At the HSE06//r2SCAN+rVV10 level, the removal of one surface atom as PH3(g) on initially bare InP(110), after adsorbing 4.1 H per nm² (1.47 nm² cell) (remark: not checked against measurements; an upper bound) shows a lowest removal energy found among the sites, with any ligands supplied by the surface of 1.26 eV.

At the RPBE//r2SCAN+rVV10 level, the removal of one surface atom as GeO(g) on Si0.5Ge0.5(100)-(2×1) precovered with 1 ML H (one per dimer atom), after adsorptive uptake of 0.8 O/nm² (simulation cell with a 1.23 nm² cross-section parallel to the surface) (remark: not checked against measurements; a rebuilt layer, which a real surface needn't reach; an upper bound; one random arrangement of the alloy) shows a lowest removal energy found among the sites, with any ligands supplied by the surface of 3.11 eV.

At the HSE06//r2SCAN+rVV10 level, the removal of one surface atom as H2O(g) on hydroxylated α-Al2O3(0001) with 15.3 × 10¹⁴ bridging OH cm⁻² and 4.4 × 10¹⁴ adsorbed HF cm⁻² (simulation cell with a 1.37 nm² cross-section parallel to the surface) (remark: not checked against measurements; a rebuilt layer, which a real surface needn't reach; an upper bound) shows a lowest removal energy found among the sites, with any ligands supplied by the surface of 0.53 eV.

At the r2SCAN+rVV10 level, the removal of one surface atom as H2O(g) on hydroxylated monoclinic HfO2(001), with 7.6 bridging OH per nm², after adsorbing 1.9 HCl per nm² (1.05 nm² cell) (remark: not checked against measurements; an upper bound) shows a lowest removal energy found among the sites, with any ligands supplied by the surface of 1.98 eV.

According to r2SCAN+rVV10, the removal of one surface atom as SiCl2(g) on Si(111):Cl (one Cl atop each top-layer Si atom) at an added Cl coverage of 10.4 per nm² (simulation cell with a 1.15 nm² cross-section parallel to the surface) (remark: not checked against measurements; a rebuilt layer, which a real surface needn't reach; an upper bound) has a lowest removal energy found among the sites, with any ligands supplied by the surface of 3.56 eV.

According to rev-vdW-DF2//r2SCAN+rVV10, the removal of one surface atom as GaF(g) on initially bare GaAs(110), after adsorbing 6.7 HF per nm² (1.35 nm² cell) (remark: not checked against measurements; an upper bound) has a lowest removal energy found among the sites, with any ligands supplied by the surface of 2.32 eV.

According to HSE06//r2SCAN+rVV10, the removal of one surface atom as H2O(g) on otherwise bare In2O3(111) slab in the bixbyite structure carrying 10.1 adsorbed HF per nm² (simulation cell with a 1.78 nm² cross-section parallel to the surface) (remark: not checked against measurements; a rebuilt layer, which a real surface needn't reach; an upper bound) has a lowest removal energy found among the sites, with any ligands supplied by the surface of 0.78 eV.

According to r2SCAN+rVV10, the removal of one surface atom as SiF(g) on 4H-SiC(0001), with one H on each top Si atom, after replacing 1.0 H per nm² by F (simulation cell with a 0.98 nm² cross-section parallel to the surface) (remark: not checked against measurements; an upper bound; on the hexagonally stacked one of this polytype's two terraces) has a lowest removal energy found among the sites, with any ligands supplied by the surface of 9.71 eV.

At the r2SCAN+rVV10 level, the removal of one surface atom as H2O(g) on silanol-terminated alpha-cristobalite SiO2 (101) surface (4.9 single OH/nm²) after a HF uptake of 1.2 molecules/nm² (simulation cell with a 1.63 nm² cross-section parallel to the surface) (remark: not checked against measurements; an upper bound) shows a lowest removal energy found among the sites, with any ligands supplied by the surface of 0.72 eV.

At the r2SCAN+rVV10 level, the removal of one surface atom as ZnBr2(g) on initially bare amorphous InGaZnO4, after adsorbing 6.0 HBr per nm² (1.16 nm² cell) (remark: not checked against measurements; a rebuilt layer, which a real surface needn't reach; an upper bound; one patch of a glass that a learned potential made) shows a lowest removal energy found among the sites, with any ligands supplied by the surface of 2.11 eV.

At the RPBE//r2SCAN+rVV10 level, the removal of one surface atom as ZnBr2(g) on initially bare (10-10) surface of wurtzite ZnO, with 4.5 nm⁻² O each replaced by 2 Br (simulation cell with a 1.34 nm² cross-section parallel to the surface) (remark: not checked against measurements; a rebuilt layer, which a real surface needn't reach; an upper bound) shows a lowest removal energy found among the sites, with any ligands supplied by the surface of 0.59 eV.

At the r2SCAN+rVV10 level, the removal of one surface atom as SiF4(g) on F-substituted β-Si3N4(0001) (rearranged, initially clean, 1.3 N replaced per nm², 3 F per replaced N) (simulation cell with a 1.50 nm² cross-section parallel to the surface) (remark: not checked against measurements; a rebuilt layer, which a real surface needn't reach; an upper bound) shows a lowest removal energy found among the sites, with any ligands supplied by the surface of 10.00 eV.

According to RPBE//r2SCAN+rVV10, the removal of one surface atom as AlF3(g) on initially bare Al(111), after adsorbing 4.8 F per nm² (0.83 nm² cell) (remark: not checked against measurements; a rebuilt layer, which a real surface needn't reach; an upper bound) has a lowest removal energy found among the sites, with any ligands supplied by the surface of 1.14 eV.

According to r2SCAN+rVV10, the removal of one surface atom as TiF4(g) on initially bare rutile TiO2(110), after adsorbing 5.2 HF per nm² (1.15 nm² cell) (remark: not checked against measurements; a rebuilt layer, which a real surface needn't reach; an upper bound; sensitive to the slab's thickness) has a lowest removal energy found among the sites, with any ligands supplied by the surface of 5.70 eV.

According to r2SCAN+rVV10, the removal of one surface atom as IrCl3(g) on Cl/Ir(111) with 5.2 Cl atoms nm⁻² adsorbed on the originally clean surface (simulation cell with a 0.76 nm² cross-section parallel to the surface) (remark: not checked against measurements; an upper bound) has a lowest removal energy found among the sites, with any ligands supplied by the surface of 7.97 eV.

At the HSE06//r2SCAN+rVV10 level, the removal of one surface atom as GaCl3(g) on initially bare GaN(10-10), after adsorbing 9.1 HCl per nm² (0.99 nm² cell) (remark: not checked against measurements; a rebuilt layer, which a real surface needn't reach; an upper bound) shows a lowest removal energy found among the sites, with any ligands supplied by the surface of 0.01 eV.

According to HSE06//r2SCAN+rVV10, the removal of one surface atom as GeBr2(g) on HBr adsorbed on clean Ge(100)-p(2×2) with tilted dimers, 6.3 molecules nm⁻² (simulation cell with a 1.28 nm² cross-section parallel to the surface) (remark: not checked against measurements; a rebuilt layer, which a real surface needn't reach; an upper bound) has a lowest removal energy found among the sites, with any ligands supplied by the surface of 1.40 eV.

According to RPBE//r2SCAN+rVV10, the removal of one surface atom as Ru(g) on Ru(0001) at zero adsorbate coverage (simulation cell with a 0.76 nm² cross-section parallel to the surface) (remark: not checked against measurements; an upper bound) has a lowest removal energy found among the sites, with any ligands supplied by the surface of 7.40 eV.

According to rev-vdW-DF2//r2SCAN+rVV10, the removal of one surface atom as CuCl2(g) on Cl/Cu(110) with 11.2 Cl atoms nm⁻² adsorbed on the originally clean surface (simulation cell with a 0.72 nm² cross-section parallel to the surface) (remark: not checked against measurements; a rebuilt layer, which a real surface needn't reach; an upper bound) has a lowest removal energy found among the sites, with any ligands supplied by the surface of 1.14 eV.

According to r2SCAN+rVV10, the removal of one surface atom as SiF4(g) on initially bare CoSi2(111), ending in a Si-Co-Si trilayer, after adsorbing 12.8 F per nm² (simulation cell with a 1.10 nm² cross-section parallel to the surface) (remark: not checked against measurements; a rebuilt layer, which a real surface needn't reach; an upper bound) has a lowest removal energy found among the sites, with any ligands supplied by the surface of 0.70 eV.

At the RPBE//r2SCAN+rVV10 level, the removal of one surface atom as Mo(g) on S/Mo(100) with 15.2 S atoms nm⁻² adsorbed on the originally clean surface (simulation cell with a 0.79 nm² cross-section parallel to the surface) (remark: not checked against measurements; a rebuilt layer, which a real surface needn't reach; an upper bound; r2SCAN+rVV10's magnetism here may be an artefact) shows a lowest removal energy found among the sites, with any ligands supplied by the surface of 6.56 eV.

At the RPBE//r2SCAN+rVV10 level, the removal of one surface atom as Ag(g) on initially bare Ag(100), after adsorbing 9.0 Cl per nm² (1.33 nm² cell) (remark: not checked against measurements; a rebuilt layer, which a real surface needn't reach; an upper bound) shows a lowest removal energy found among the sites, with any ligands supplied by the surface of 1.96 eV.

At the HSE06//r2SCAN+rVV10 level, the removal of one surface atom as AlF3(g) on initially bare AlN(10-10), after adsorbing 6.5 F per nm² (0.93 nm² cell) (remark: not checked against measurements; a rebuilt layer, which a real surface needn't reach; an upper bound) shows a lowest removal energy found among the sites, with any ligands supplied by the surface of 6.90 eV.

At the r2SCAN+rVV10 level, the removal of one surface atom as Ni(g) on clean NiAl(110) surface after uptake of 13.0 Br atoms/nm² (simulation cell with a 0.92 nm² cross-section parallel to the surface) (remark: not checked against measurements; a rebuilt layer, which a real surface needn't reach; an upper bound) shows a lowest removal energy found among the sites, with any ligands supplied by the surface of 5.22 eV.

At the r2SCAN+rVV10 level, the removal of one surface atom as TiO2(g) on TiN(100), bare before modification, with each of 1.4 N per nm² replaced by 2 O (simulation cell with a 0.71 nm² cross-section parallel to the surface) (remark: not checked against measurements; a rebuilt layer, which a real surface needn't reach; an upper bound) shows a lowest removal energy found among the sites, with any ligands supplied by the surface of 8.87 eV.

At the rev-vdW-DF2//r2SCAN+rVV10 level, the removal of one surface atom as WO3(g) on O/W(110) with 14.2 O atoms nm⁻² adsorbed on the originally clean surface (simulation cell with a 0.85 nm² cross-section parallel to the surface) (remark: not checked against measurements; an upper bound) shows a lowest removal energy found among the sites, with any ligands supplied by the surface of 8.97 eV.

According to rev-vdW-DF2//r2SCAN+rVV10, the removal of one surface atom as GaBr3(g) on reconstruction of the clean β-phase Ga2O3 (010) face, after HBr adsorption (5.1 molecules nm⁻²) (simulation cell with a 1.37 nm² cross-section parallel to the surface) (remark: not checked against measurements; a rebuilt layer, which a real surface needn't reach; an upper bound) has a lowest removal energy found among the sites, with any ligands supplied by the surface of 3.60 eV.

At the r2SCAN+rVV10 level, the removal of one surface atom as Ni(g) on initially bare Ni(100), after adsorbing 4.2 N per nm² (0.96 nm² cell) (remark: not checked against measurements; an upper bound; its electronic state is in doubt) shows a lowest removal energy found among the sites, with any ligands supplied by the surface of 5.94 eV.

At the RPBE//r2SCAN+rVV10 level, the removal of one surface atom as MoF6(g) on single layer of MoS2 in which 5.7 S per nm² have been exchanged for F (simulation cell with a 1.40 nm² cross-section parallel to the surface) (remark: not checked against measurements; a rebuilt layer, which a real surface needn't reach; an upper bound; its electronic state is in doubt) shows a lowest removal energy found among the sites, with any ligands supplied by the surface of 9.56 eV.

At the rev-vdW-DF2//r2SCAN+rVV10 level, the removal of one surface atom as Ru(g) on clean RuAl(110) surface after uptake of 8.0 O atoms/nm² (simulation cell with a 1.00 nm² cross-section parallel to the surface) (remark: not checked against measurements; a rebuilt layer, which a real surface needn't reach; an upper bound; r2SCAN+rVV10's magnetism here may be an artefact) shows a lowest removal energy found among the sites, with any ligands supplied by the surface of 7.92 eV.

At the RPBE//r2SCAN+rVV10 level, the removal of one surface atom as ZrF4(g) on pristine monoclinic ZrO2(-111) slab after adding 3.0 HF per nm² as adsorbate (simulation cell with a 1.33 nm² cross-section parallel to the surface) (remark: not checked against measurements; a rebuilt layer, which a real surface needn't reach; an upper bound) shows a lowest removal energy found among the sites, with any ligands supplied by the surface of 3.43 eV.

According to RPBE//r2SCAN+rVV10, the removal of one surface atom as NiI2(g) on originally adsorbate-free NiSi(010) (space group setting Pnma, shortest cell edge b) after an uptake of 7.1 I atoms/nm² (simulation cell with a 1.13 nm² cross-section parallel to the surface) (remark: not checked against measurements; a rebuilt layer, which a real surface needn't reach; an upper bound; the starting surface has a lower form) has a lowest removal energy found among the sites, with any ligands supplied by the surface of 2.05 eV.